Simulation summary

SevenNet-l3i5 (machine-learned potential) run on TaNbAsP (Pmm2) finished: heat of formation = -0.77 eV per atom
rVV10 run on triclinic InBrI2 (#2) finished: computed E_g (direct) = 1.486 eV
PET-MAD-S 1.6 (machine-learned potential) run on rhombohedral MgCdHg3S5 (#160), -3% biaxial strain in the (10-10) plane finished: lowest zone-centre optic mode frequency (negative when imaginary) = 14.68 1/cm
r2SCAN meta-GGA run on orthorhombic Rb2TlI3 (#71), +1.5% biaxial strain in the (001) plane, other dimensions held finished: lowest zone-centre optic mode frequency (negative when imaginary) = 14.18 1/cm
SevenNet-0 (machine-learned potential) run on triclinic LiSrCuClF5 (#1) finished: heat of formation = -2.38 eV per atom
DFT (PBEsol) run on orthorhombic Pt3Ag (#65) finished: density of electronic states g(E) within roughly 0.2 eV on either side of the Fermi level = 0.865 states/eV per atom, avg. Fermi velocity v_F = 4.870 10⁵ m/s
MEAM (force field) run on D022 VPd3 (#139), +1.5% shear strain between [100] and [001] finished: elastic strain energy = 1.017 meV per atom, shear stress τ = 1.497 GPa
DFT (PBEsol) run on LuInW2O8 (P-3m1) finished: hole effective mass m_h* harmonically averaged over directions = 1.704 m_e, Hill shear modulus = 13.95 GPa, E_Hill = 36.88 GPa, elastic stiffness c11 = 76.81 GPa, elastic stiffness c12 = 39.29 GPa
HSE06 hybrid DFT run on cubic La3AlO (#221), +1.12% shear strain between [110] and [001] finished: density of electronic states g(E) within roughly 0.2 eV on either side of the Fermi level = 0.388 states/eV per atom, elastic strain energy = 0.382 meV per atom, shear stress τ = 0.436 GPa
r2SCAN meta-GGA run on ZnMoN2 (P63/mmc), +1% biaxial strain in the (0001) plane finished: elastic strain energy = 3.978 meV per atom, direction-averaged in-plane stress σ_ip (positive for tension) = 6.521 GPa
HSE06 hybrid DFT run on Mg3Zn2O5 (C2/m) finished: volume = 9.5 Å3/atom
HSE06 hybrid DFT run on trigonal CdTiSeO6 (#149) (remark: without LO-TO splitting) finished: highest Γ-point phonon frequency = 725 1/cm
PET-MAD-S 1.6+D3(BJ) (machine-learned potential) run on monoclinic Cu2CdSiSSe3 (#8), -1.6% uniaxial strain along [100] finished: volume = 21.0 Å3/atom
DFT-LDA run on Cu2HgSiSeTe3 (Cm) finished: density of electronic states g(E) within roughly 0.2 eV on either side of the Fermi level = 0.041 states/eV per atom
vdW-DF3-opt1 run on BaSrGe4As4 (P2/m), on the lattice of BaSrGe4P4 finished: computed energy band gap = 0.00 eV
DFT (PBEsol) run on tetragonal TiZrSn2Bi2 (#99) finished: lowest zone-centre optic mode frequency (negative when imaginary) = 67.30 1/cm
HISS run on cubic TiCo3B (#221) finished: longitudinal sound velocity v_l (polycrystalline) = 7.588 km s⁻¹, v_t (polycrystal) = 4.103 km s⁻¹, Debye temperature Θ_D from the average sound velocity = 630.7 K
r2SCAN meta-GGA run on tetragonal KMg4Sb3 (#123) finished: hole effective mass m_h* harmonically averaged over directions = 0.492 m_e
PBEsol+DMFT run on tetragonal Co5Al4Ge (#123), +1% uniaxial strain along [001], other dimensions held finished: computed energy band gap = 0.00 eV
DFT-LDA run on monoclinic HgSbP (#8) (remark: doubtful: it includes the strain energy of another functional's geometry) finished: heat of formation = 0.20 eV per atom
HSE06 hybrid DFT run on NaAu (Cmcm) finished: computed energy band gap = 0.00 eV
r2SCAN meta-GGA run on triclinic RbScTeSe (#1) finished: average high-frequency dielectric constant = 6.330, direction-averaged n(0) = 2.516
r2SCAN meta-GGA run on antiperovskite Sr3SnO (Pm-3m) finished: volume = 27.3 Å3/atom
PET-MAD-S 1.6 (machine-learned potential) run on tetragonal Ba2SrSc (#99) finished: lowest zone-centre optic mode frequency (negative when imaginary) = 46.12 1/cm
HSE06 hybrid DFT run on monoclinic Ta10PdPt (#12) finished: density of electronic states g(E) within roughly 0.4 eV on either side of the Fermi level = 0.669 states/eV per atom, largest normal-mode wavenumber at the simulation cell's Brillouin-zone center = 185.5 1/cm
DFT (PBEsol) run on rhombohedral Ag2PbCdCl6 (#146) finished: compression modulus = 43 GPa
r²SCAN+D3(BJ)-ATM run on monoclinic MgBe2ZnSe2S2 (#3) finished: average high-frequency dielectric constant = 5.131, direction-averaged n(0) = 2.265
DFT (PBEsol) run on hexagonal Nb4AlC2As (#187) finished: elastic stiffness c33 = 306.4 GPa, elastic stiffness c44 = 164.1 GPa, Hill-averaged Poisson ratio = 0.241, longitudinal sound velocity v_l (polycrystalline) = 7.043 km s⁻¹, v_t (polycrystal) = 4.116 km s⁻¹, Debye temperature Θ_D from the average sound velocity = 561.0 K
DFT-LDA run on orthorhombic TaPd2 (#63) finished: density of electronic states g(E) within roughly 0.4 eV on either side of the Fermi level = 0.584 states/eV per atom
DFT-LDA run on tetragonal CdPdAu6 (#139) finished: density of electronic states g(E) within roughly 0.2 eV on either side of the Fermi level = 0.355 states/eV per atom
HISS run on rock-salt yttrium nitride (#225), -3% uniaxial strain along [001] finished: computed energy band gap = 1.42 eV [experimental value: unstrained YN (Fm-3m): band gap 1.5 eV]
DFT (PBEsol) run on TiAuAl (Cmcm) finished: density of electronic states g(E) within roughly 0.4 eV on either side of the Fermi level = 0.837 states/eV per atom